According to transition-state theory on CCSD(T)//PBE0-D3(BJ), the gas-phase reaction SiH3(NiPr2) + HF → SiH2F(NiPr2) + H2 (remark: not checked against measurements; the barrier from the reactants' complex may be much higher) has a decadic logarithm of the rate per molecule (s⁻¹) at T = 200 °C with 100 Pa of the co-reactant of -10.2, a decadic logarithm of the rate per molecule (s⁻¹) at T = 300 °C with 100 Pa of the co-reactant of -8.1 and a decadic logarithm of the rate per molecule (s⁻¹) at T = 400 °C with 100 Pa of the co-reactant of -6.5.
According to transition-state theory on CCSD(T)//PBE0-D3(BJ), the gas-phase reaction VEt4 + NH3 → VEt3(NH2) + C2H6 (remark: not checked against measurements; the barrier from the reactants' complex may be much higher) has a decadic logarithm of the rate per molecule (s⁻¹) at T = 200 °C with 100 Pa of the co-reactant of -5.5, a decadic logarithm of the rate per molecule (s⁻¹) at T = 300 °C with 100 Pa of the co-reactant of -4.2 and a decadic logarithm of the rate per molecule (s⁻¹) at T = 400 °C with 100 Pa of the co-reactant of -3.2.
At the transition-state theory on ωB97M(2)//PBE0-D3(BJ) level, the gas-phase reaction Si(OH)(OtBu)3 + NH3 → Si(NH2)(OH)(OtBu)2 + tBuOH (remark: not checked against measurements; the barrier from the reactants' complex may be much higher) shows a decadic logarithm of the rate per molecule (s⁻¹) at T = 200 °C with 100 Pa of the co-reactant of -13.2, a decadic logarithm of the rate per molecule (s⁻¹) at T = 300 °C with 100 Pa of the co-reactant of -10.6 and a decadic logarithm of the rate per molecule (s⁻¹) at T = 400 °C with 100 Pa of the co-reactant of -8.8.
According to transition-state theory on ωB97M(2)//PBE0-D3(BJ), the gas-phase reaction SiH2(NHtBu)2 + HF → SiH2F(NHtBu) + tBuNH2 (remark: not checked against measurements; the barrier from the reactants' complex may be much higher) has a decadic logarithm of the rate per molecule (s⁻¹) at T = 200 °C with 100 Pa of the co-reactant of 1.5, a decadic logarithm of the rate per molecule (s⁻¹) at T = 300 °C with 100 Pa of the co-reactant of 1.6 and a decadic logarithm of the rate per molecule (s⁻¹) at T = 400 °C with 100 Pa of the co-reactant of 1.7.
At the transition-state theory on ωB97M(2)//PBE0-D3(BJ) level, the gas-phase reaction TiCp(OMe)3 + NH3 → TiCp(NH2)(OMe)2 + MeOH (remark: not checked against measurements; the barrier from the reactants' complex may be much higher) shows a decadic logarithm of the rate per molecule (s⁻¹) at T = 200 °C with 100 Pa of the co-reactant of -6.3, a decadic logarithm of the rate per molecule (s⁻¹) at T = 300 °C with 100 Pa of the co-reactant of -4.8 and a decadic logarithm of the rate per molecule (s⁻¹) at T = 400 °C with 100 Pa of the co-reactant of -3.8.
According to transition-state theory on PBE0-D3(BJ), the gas-phase reaction Sn(NMe2)4 + H2O → Sn(NMe2)3(OH) + HNMe2 (remark: not checked against measurements; the reactants first form a complex; the barrier from the reactants' complex may be much higher) has a decadic logarithm of the rate per molecule (s⁻¹) at T = 200 °C with 100 Pa of the co-reactant of 3.3, a decadic logarithm of the rate per molecule (s⁻¹) at T = 300 °C with 100 Pa of the co-reactant of 3.3 and a decadic logarithm of the rate per molecule (s⁻¹) at T = 400 °C with 100 Pa of the co-reactant of 3.3.
According to transition-state theory on PBE0-D3(BJ), the gas-phase reaction SiMe2Cl2 + NH3 → SiMe2Cl(NH2) + HCl (remark: not checked against measurements; the saddle lies below the separated products; the barrier from the reactants' complex may be much higher) has a decadic logarithm of the rate per molecule (s⁻¹) at T = 200 °C with 100 Pa of the co-reactant of -1.8, a decadic logarithm of the rate per molecule (s⁻¹) at T = 300 °C with 100 Pa of the co-reactant of -1.1 and a decadic logarithm of the rate per molecule (s⁻¹) at T = 400 °C with 100 Pa of the co-reactant of -0.6.
According to transition-state theory on ωB97M(2)//PBE0-D3(BJ), the gas-phase reaction P(NMe2)3 + H2O → P(NMe2)2(OH) + HNMe2 (remark: not checked against measurements; the barrier from the reactants' complex may be much higher) has a decadic logarithm of the rate per molecule (s⁻¹) at T = 200 °C with 100 Pa of the co-reactant of -12.1, a decadic logarithm of the rate per molecule (s⁻¹) at T = 300 °C with 100 Pa of the co-reactant of -9.6 and a decadic logarithm of the rate per molecule (s⁻¹) at T = 400 °C with 100 Pa of the co-reactant of -7.9.
According to transition-state theory on r2SCAN-D4//PBE0-D3(BJ), the gas-phase reaction B(OtBu)3 + NH3 → B(NH2)(OtBu)2 + tBuOH (remark: not checked against measurements; the barrier from the reactants' complex may be much higher) has a decadic logarithm of the rate per molecule (s⁻¹) at T = 200 °C with 100 Pa of the co-reactant of -9.9, a decadic logarithm of the rate per molecule (s⁻¹) at T = 300 °C with 100 Pa of the co-reactant of -7.7 and a decadic logarithm of the rate per molecule (s⁻¹) at T = 400 °C with 100 Pa of the co-reactant of -6.2.
According to transition-state theory on CCSD(T)//PBE0-D3(BJ), the gas-phase reaction InEt3 + NH3 → InEt2(NH2) + C2H6 (remark: not checked against measurements; the barrier from the reactants' complex may be much higher) has a decadic logarithm of the rate per molecule (s⁻¹) at T = 200 °C with 100 Pa of the co-reactant of -5.2, a decadic logarithm of the rate per molecule (s⁻¹) at T = 300 °C with 100 Pa of the co-reactant of -3.8 and a decadic logarithm of the rate per molecule (s⁻¹) at T = 400 °C with 100 Pa of the co-reactant of -2.9.
According to transition-state theory on ωB97M-V//PBE0-D3(BJ), the gas-phase reaction SiH(NMe2)3 + HF → SiHF(NMe2)2 + HNMe2 (remark: not checked against measurements; the barrier from the reactants' complex may be much higher) has a decadic logarithm of the rate per molecule (s⁻¹) at T = 200 °C with 100 Pa of the co-reactant of 1.8, a decadic logarithm of the rate per molecule (s⁻¹) at T = 300 °C with 100 Pa of the co-reactant of 1.9 and a decadic logarithm of the rate per molecule (s⁻¹) at T = 400 °C with 100 Pa of the co-reactant of 1.9.
According to transition-state theory on CCSD(T)//PBE0-D3(BJ), the gas-phase reaction WO2F2 + H2 → WO2HF + HF (remark: not checked against measurements) has a decadic logarithm of the rate per molecule (s⁻¹) at T = 200 °C with 100 Pa of the co-reactant of -11.7, a decadic logarithm of the rate per molecule (s⁻¹) at T = 300 °C with 100 Pa of the co-reactant of -9.0 and a decadic logarithm of the rate per molecule (s⁻¹) at T = 400 °C with 100 Pa of the co-reactant of -7.1.
At the transition-state theory on r2SCAN-D4//PBE0-D3(BJ) level, the gas-phase reaction Sc(OMe)3 + NH3 → Sc(NH2)(OMe)2 + MeOH (remark: not checked against measurements; the saddle lies below the separated products; the reactants first form a complex; the barrier from the reactants' complex may be much higher) shows a decadic logarithm of the rate per molecule (s⁻¹) at T = 200 °C with 100 Pa of the co-reactant of -0.6, a decadic logarithm of the rate per molecule (s⁻¹) at T = 300 °C with 100 Pa of the co-reactant of 0.9 and a decadic logarithm of the rate per molecule (s⁻¹) at T = 400 °C with 100 Pa of the co-reactant of 2.0.
According to transition-state theory on PBE0-D3(BJ), the gas-phase reaction Ir(iPr-amd)(C2H4)2 + NH3 → Ir(NH2)(C2H4)2 + HiPr-amd (iPr-amd: N,N'-diisopropylacetamidinato) (remark: not checked against measurements; the saddle lies below the separated products; the barrier from the reactants' complex may be much higher) has a decadic logarithm of the rate per molecule (s⁻¹) at T = 200 °C with 100 Pa of the co-reactant of -4.5, a decadic logarithm of the rate per molecule (s⁻¹) at T = 300 °C with 100 Pa of the co-reactant of -2.0 and a decadic logarithm of the rate per molecule (s⁻¹) at T = 400 °C with 100 Pa of the co-reactant of -0.2.
At the transition-state theory on CCSD(T)//ωB97M-V level, the gas-phase reaction TiEt4 + HF → TiEt3F + C2H6 (remark: not checked against measurements; the reactants first form a complex; the barrier from the reactants' complex may be much higher) shows a decadic logarithm of the rate per molecule (s⁻¹) at T = 200 °C with 100 Pa of the co-reactant of 2.7, a decadic logarithm of the rate per molecule (s⁻¹) at T = 300 °C with 100 Pa of the co-reactant of 2.6 and a decadic logarithm of the rate per molecule (s⁻¹) at T = 400 °C with 100 Pa of the co-reactant of 2.5.
At the transition-state theory on ωB97M-V//PBE0-D3(BJ) level, the gas-phase reaction MoCl4 + NH3 → MoCl3(NH2) + HCl (remark: not checked against measurements; the barrier from the reactants' complex may be much higher) shows a decadic logarithm of the rate per molecule (s⁻¹) at T = 200 °C with 100 Pa of the co-reactant of -2.5, a decadic logarithm of the rate per molecule (s⁻¹) at T = 300 °C with 100 Pa of the co-reactant of -1.4 and a decadic logarithm of the rate per molecule (s⁻¹) at T = 400 °C with 100 Pa of the co-reactant of -0.6.
According to transition-state theory on CCSD(T)//PBE0-D3(BJ), the gas-phase reaction Zr(MeCp)2Me(OMe) + H2O → Zr(MeCp)2(OH)(OMe) + CH4 (remark: not checked against measurements; the barrier from the reactants' complex may be much higher) has a decadic logarithm of the rate per molecule (s⁻¹) at T = 200 °C with 100 Pa of the co-reactant of -3.9, a decadic logarithm of the rate per molecule (s⁻¹) at T = 300 °C with 100 Pa of the co-reactant of -2.9 and a decadic logarithm of the rate per molecule (s⁻¹) at T = 400 °C with 100 Pa of the co-reactant of -2.1.
At the transition-state theory on ωB97M(2)//PBE0-D3(BJ) level, the gas-phase reaction Ga(Me-amd)3 + H2O → Ga(OH)(Me-amd)2 + HMe-amd (Me-amd: N,N'-dimethylacetamidinato) (remark: not checked against measurements; the saddle lies below the separated products; the reactants first form a complex; the barrier from the reactants' complex may be much higher) shows a decadic logarithm of the rate per molecule (s⁻¹) at T = 200 °C with 100 Pa of the co-reactant of 4.7, a decadic logarithm of the rate per molecule (s⁻¹) at T = 300 °C with 100 Pa of the co-reactant of 3.9 and a decadic logarithm of the rate per molecule (s⁻¹) at T = 400 °C with 100 Pa of the co-reactant of 3.4.
According to transition-state theory on PBE0-D3(BJ), the gas-phase reaction Rh(thd)3 + NH3 → Rh(NH2)(thd)2 + Hthd (thd: 2,2,6,6-tetramethyl-3,5-heptanedionato) (remark: not checked against measurements; the saddle lies below the separated products; a lower saddle may have been missed; the barrier from the reactants' complex may be much higher) has a decadic logarithm of the rate per molecule (s⁻¹) at T = 200 °C with 100 Pa of the co-reactant of -10.5, a decadic logarithm of the rate per molecule (s⁻¹) at T = 300 °C with 100 Pa of the co-reactant of -8.2 and a decadic logarithm of the rate per molecule (s⁻¹) at T = 400 °C with 100 Pa of the co-reactant of -6.6.
According to transition-state theory on r2SCAN-D4//PBE0-D3(BJ), the gas-phase reaction Zn(OEt)2 + HF → ZnF(OEt) + EtOH (remark: not checked against measurements; the saddle lies below the separated products; the reactants first form a complex; the barrier from the reactants' complex may be much higher; at the collision or kT/h limit) has a decadic logarithm of the rate per molecule (s⁻¹) at T = 300 °C with 100 Pa of the co-reactant of 6.9.
According to transition-state theory on ωB97M-V//PBE0-D3(BJ), the gas-phase reaction GeF4 + NH3 → GeF3(NH2) + HF (remark: not checked against measurements; the barrier from the reactants' complex may be much higher) has a decadic logarithm of the rate per molecule (s⁻¹) at T = 200 °C with 100 Pa of the co-reactant of -1.3, a decadic logarithm of the rate per molecule (s⁻¹) at T = 300 °C with 100 Pa of the co-reactant of -0.5 and a decadic logarithm of the rate per molecule (s⁻¹) at T = 400 °C with 100 Pa of the co-reactant of 0.0.
According to transition-state theory on ωB97M-V, the gas-phase reaction WBr4 + H2 → WHBr3 + HBr (remark: not checked against measurements; oxidative addition wasn't searched) has a decadic logarithm of the rate per molecule (s⁻¹) at T = 200 °C with 100 Pa of the co-reactant of -7.9, a decadic logarithm of the rate per molecule (s⁻¹) at T = 300 °C with 100 Pa of the co-reactant of -5.6 and a decadic logarithm of the rate per molecule (s⁻¹) at T = 400 °C with 100 Pa of the co-reactant of -4.0.
According to transition-state theory on ωB97M(2)//PBE0-D3(BJ), the gas-phase reaction TaCl5 + HF → TaFCl4 + HCl (remark: not checked against measurements; the reactants first form a complex; the barrier from the reactants' complex may be much higher) has a decadic logarithm of the rate per molecule (s⁻¹) at T = 200 °C with 100 Pa of the co-reactant of 3.1, a decadic logarithm of the rate per molecule (s⁻¹) at T = 300 °C with 100 Pa of the co-reactant of 3.1 and a decadic logarithm of the rate per molecule (s⁻¹) at T = 400 °C with 100 Pa of the co-reactant of 3.2.
At the transition-state theory on r2SCAN-D4//PBE0-D3(BJ) level, the gas-phase reaction Ru(acac)3 + NH3 → Ru(NH2)(acac)2 + Hacac (acac: acetylacetonato) (remark: not checked against measurements; the saddle lies below the separated products; a lower saddle may have been missed; the barrier from the reactants' complex may be much higher) shows a decadic logarithm of the rate per molecule (s⁻¹) at T = 200 °C with 100 Pa of the co-reactant of -9.7, a decadic logarithm of the rate per molecule (s⁻¹) at T = 300 °C with 100 Pa of the co-reactant of -7.5 and a decadic logarithm of the rate per molecule (s⁻¹) at T = 400 °C with 100 Pa of the co-reactant of -6.0.